Formula & Space group & System & Method & Remark & Result \\
\hline
In4GaP2Sb3 & R3m & +0.8% biaxial strain in the (0001) plane & GGA-PBEsol & - & energy relative to the unstrained structure 1.236 meV/atom; avg. in-plane stress (+ = tension) 0.827 GPa \\
Sr2LaBiO6 & R-3 & - & r²SCAN & - & volume 16.2 Å³/atom \\
Mg1 Rh5 & R32 & +2.4% isotropic strain within the (0001) plane & PET-OMat-S (machine-learned potential) & without LO-TO splitting & highest phonon wavenumber at q = 0 (without LO–TO splitting) 316 cm^-1 \\
Pt2 Sr1 Zr1 & P4/mmm & - & r²SCAN & - & D(E) averaged from about 0.2 eV below to about 0.2 eV above E$_F$ 0.573 states/eV per atom \\
Ga2 Ir2 Mg1 Zn1 & P-3m1 & - & GGA-PBEsol & - & bulk resistivity at room temperature 20.8 μΩ·cm \\
sodium hydroselenide & R-3m & - & MACE-MPA-0 (machine-learned potential) & - & elastic stiffness c11 20.46 GPa; elastic stiffness c12 27.20 GPa; elastic stiffness c13 11.35 GPa; elastic stiffness c33 27.71 GPa; elastic stiffness c44 8.60 GPa \\
tungsten triselenide & Pm-3m & +2.4% biaxial (001) strain at constant perpendicular cell length & SOGGA11 & doubtful & energy relative to the unstrained structure 18.44 meV/atom \\
O2 Sn1 Zn1 & P6$_3$mc & - & r2SCAN+rVV10 & without LO-TO splitting & highest phonon wavenumber at q = 0 (without LO–TO splitting) 509 cm^-1 \\
Au1 P1 Sr2 & R3m & - & r²SCAN & without LO-TO splitting & highest phonon wavenumber at q = 0 (without LO–TO splitting) 221 cm^-1 \\
Sr2PtH4 & I4/mmm & - & vdW-DF3-opt1 & without LO-TO splitting & highest phonon wavenumber at q = 0 (without LO–TO splitting) 1988 cm^-1 \\
Li3As & Fm-3m & - & M08-SO & - & calculated E$_{gap}$ 4.09 eV \\
Ge1 Pd1 Si1 V1 & Pmn2$_1$ & - & PET-OMat-S (machine-learned potential) & - & volume 15.1 Å³/atom \\
Si6 Ti1 Zr2 & C222 & - & HSE & - & calculated E$_{gap}$ 0.00 eV \\
Se3 Te1 Zn4 & Pm-3m & - & PET-OMat-S (machine-learned potential) & - & E$_{form}$ -0.32 eV per atom \\
Ge1 Mg4 Mn4 Si3 & I4mm & uniaxial [110] strain of +1% & r²SCAN & not the ground state; doubtful: the cells may be in different spin or electronic states, so their differences needn't come from the stated change & net magnetization 1.04 μB per atom \\
Hf1 Ti3 Zn4 & I4/mmm & - & HSE & - & D(E) averaged from about 0.4 eV below to about 0.4 eV above E$_F$ 0.625 states/eV per atom; ω$_{max}$(Γ) of the simulation cell 286.6 cm^-1 \\
Hf4 N1 & Pm-3m & - & HSE03 & - & D(E) averaged from about 0.2 eV below to about 0.2 eV above E$_F$ 0.825 states/eV per atom \\
Hf1 O6 Pb2 Ti1 & R3 & - & r²SCAN & without LO-TO splitting & highest phonon wavenumber at q = 0 (without LO–TO splitting) 682 cm^-1 \\
lithium iodide & P-3m1 & [1-100] axis strained by +1%, remaining dimensions unchanged & rev-vdW-DF2 & - & energy relative to the unstrained structure 0.209 meV/atom; axial stress under uniaxial loading (tensile positive) 0.204 GPa \\
Ni1 Pt1 Si2 & Pmc2$_1$ & at the lattice parameters of CoNiSi$_2$ & rev-vdW-DF2 & - & D(E) averaged from about 0.2 eV below to about 0.2 eV above E$_F$ 0.243 states/eV per atom \\
monoclinic nickel tungsten oxide & - & +1.5% biaxial (010) strain at constant perpendicular cell length & GGA-PBEsol & not the ground state & lowest zone-center optical phonon frequency (negative if imaginary) 91.96 cm^-1 \\
Ni3Rh & Pm-3m & - & HSE & - & E$_{form}$ -0.10 eV per atom \\
Ag1 Au1 Li2 S2 & C2/m & - & HSE & - & calculated E$_{gap}$ 2.34 eV \\
Ac1 K2 La1 Se4 & P2/m & - & HSE & - & volume 33.6 Å³/atom \\